formula; space group; system; functional; remark; conduction-band effective mass [m₀]; measured
ZnSiSbP; I212121; -; DFT (PBEsol); -; 0.14; -
barium strontium lead sulfide (BaSrPb2S4); P2/m; -; DFT (PBEsol); -; 0.27; -
C10H5Cl2NO2; P-1; at p = 3 GPa; mBJ; doubtful; 6.26; -
C3H5NTe2; P-1; at p = 4 GPa; r2SCAN meta-GGA; -; 1.04; -
titanium trisulphide (TiS3); P21/m; [010]–[001] shear strain: +4.5%; HSE06+D3; -; 0.72; -
rhombohedral bismuth iron oxide; R3c; -; vdW-DF-C09; -; 4.01; -
barium chromate(VI) (BaCrO4); I41/a; at p = 10 GPa; HSE06 hybrid DFT; -; 3.23; -
InLuC3N6; R3; -; DFT (PBEsol); -; 0.78; -
Ga2TeSe; P63mc; -; rev-vdW-DF2; -; 0.09; -
In3AuP2Te2; P-4m2; -; TASK; doubtful: the gap is so narrow that the bands may be inverted; 0.03; -
AlGa3Se2S2; P3m1; -; HSE06+D3; -; 0.52; -
TiCaSiGeO7; P1; -; DFT (PBEsol); doubtful; 4.42; -
Ca5O4Se; C2/m; -; r2SCAN meta-GGA; doubtful; 0.52; -
hexagonal diamond Si; P63/mmc; +2.25% shear strain between [0001] and [1-100]; DFT-LDA; doubtful: the gap is so narrow that the bands may be inverted; 0.27; unstrained Si (phase not stated): electron mass 0.19 m_e (lowest value of the anisotropic mass)
barium strontium hafnium oxide (BaSrHf2O6); P4/mmm; -; DFT (PBEsol); -; 0.46; -
Cs3SO4F; P-43m; -; MGGAC; -; 0.52; -
1T-platinum disulphide; -; +1% equibiaxial strain in (10-10); rVV10; doubtful; 0.27; -
magnesium boronitride (Mg3BN3); P4/mmm; -; r2SCAN meta-GGA; -; 0.30; -
Pb2ScBiO6; R-3; +1.5% uniaxial strain along [0001]; DFT (PBEsol); -; 0.54; -
germanium disulphide (GeS2); P42/nmc; at p = 4 GPa; mTASK; -; 0.27; -
indium pyrosilicate (In2Si2O7); P21/m; uniaxial strain ε = +0.75% along [100]; r2SCAN meta-GGA; -; 0.34; -
Au3NbS3Se; R3m; -; DFT (PBEsol); -; 0.22; -
Al4As3Sb; P-4m2; -; DFT (PBEsol); -; 0.20; -
carbon dioxide (CO2); Pbcn; at p = 1.5 GPa; HSE06+D3; -; 0.71; -
Be3Zn3S4Te2; P3m1; -; r2SCAN meta-GGA; -; 0.24; -
AlAgSiTe4; I-4; uniaxial strain ∥ [001]: +2.4%, transverse dimensions constant; SCAN+rVV10; -; 0.48; -
C16H10ZnN4O2; P-1; at p = 6 GPa; r2SCAN+D3(BJ); doubtful: the cell isn't fully relaxed; 4.44; -
face-centered cubic argon; -; +0.8% equibiaxial strain in (111); SCAN+rVV10; -; 0.54; unstrained Ar (solid, Fm-3m): electron mass 0.45 m_e (from Wannier series of methyl iodide impurity, impurity absorption spectra)
Pb4Sr2O4BrCl3; P1; -2% equibiaxial strain in (001); rev-vdW-DF2; -; 0.55; -
Sc4Se3Te3; R-3m; +1.5% equibiaxial strain in (0001); r2SCAN+D3(BJ); -; 0.66; -
digallium tetrabromide (GaBr2); C2/m; at p = 3 GPa; r2SCAN+rVV10; -; 0.34; -
NbHfCaNaO6; F-43m; lattice fixed to that of NaSrHfNbO6; r2SCAN meta-GGA; -; 0.53; -